Q: What does DFT-r2SCAN give for Y<sub>5</sub>Nb<sub>2</sub>O<sub>12</sub> (C2/m)?
A: The bulk modulus B is 161 GPa.

Q: What does DFT-r2SCAN give for Sr<sub>2</sub>Zr<sub>3</sub>N<sub>5</sub> (R-3m)?
A: The bulk modulus B is 178 GPa.

Task: estimate the r2SCAN+rVV10 result for CaPtSc<sub>6</sub>I<sub>12</sub> (R-3).
Answer: bulk modulus B 23 GPa

Q: What does r2SCAN+U give for Ba5Mo4O16(AsO4) (P-1)?
A: The bulk modulus B is 63 GPa.

Task: estimate the DFT-r2SCAN result for AuVO<sub>3</sub> (Pnma).
Answer: bulk modulus B 9 GPa

Q: What does DFT (LDA) give for ZrIrZn (Cmcm)?
A: The bulk modulus B is 184 GPa.

Q: What does DFT-r2SCAN give for K<sub>3</sub>NaCaCl<sub>6</sub> (R-3c)?
A: The bulk modulus B is 19 GPa.

Task: estimate the DFT-r2SCAN result for Ti<sub>3</sub>W<sub>2</sub>C<sub>4</sub>N (P6<sub>3</sub>mc).
Answer: bulk modulus B 323 GPa

Task: estimate the r2SCAN+rVV10 result for Rb2MgSiTe2Se2 (P2_12_12).
Answer: bulk modulus B 23 GPa

Q: What does DFT-PBEsol give for LiCa<sub>3</sub>YMg<sub>3</sub>S<sub>8</sub> (R-3m)?
A: The bulk modulus B is 65 GPa.

Task: estimate the DFT-r2SCAN result for Na<sub>3</sub>OCl (Pm-3m).
Answer: bulk modulus B 37 GPa

Q: What does DFT-r2SCAN give for K3Cu3Sb2 (R-3m)?
A: The bulk modulus B is 22 GPa.

Task: estimate the DFT-r2SCAN result for KNa<sub>3</sub>B<sub>3</sub>C<sub>21</sub> (Cm).
Answer: bulk modulus B 125 GPa

Q: What does DFT-r2SCAN give for La6Sn2C (Fm-3m)?
A: The bulk modulus B is 43 GPa.

Task: estimate the DFT-r2SCAN result for CsRuIrGeAs (Imm2).
Answer: bulk modulus B 43 GPa

Q: What does DFT-r2SCAN give for Ba<sub>4</sub>Sb<sub>6</sub>O<sub>19</sub> (I23)?
A: The bulk modulus B is 103 GPa.

Task: estimate the DFT-r2SCAN result for L12 LuAl<sub>3</sub> (Pm-3m).
Answer: bulk modulus B 89 GPa

Task: estimate the DFT-r2SCAN result for TlTi6O4N4 (P21/m).
Answer: bulk modulus B 120 GPa

Task: estimate the r2SCAN+U+rVV10 result for BiTi(PO<sub>4</sub>)<sub>3</sub> (R-3).
Answer: bulk modulus B 61 GPa

Task: estimate the r2SCAN+U result for BaCu<sub>2</sub>O<sub>4</sub> (I4<sub>1</sub>/a).
Answer: bulk modulus B 113 GPa

Q: What does r2SCAN+rVV10 give for CsZnCoTe<sub>3</sub> (C222<sub>1</sub>)?
A: The bulk modulus B is 15 GPa.

Task: estimate the DFT-r2SCAN result for NaSi<sub>19</sub>C<sub>18</sub>H<sub>15</sub> (P1).
Answer: bulk modulus B 49 GPa

Q: What does DFT-r2SCAN give for SrNdGaO<sub>4</sub> (Aem2)?
A: The bulk modulus B is 147 GPa.

Q: What does DFT-r2SCAN give for Zr3MoN4 (Pm-3m)?
A: The bulk modulus B is 258 GPa.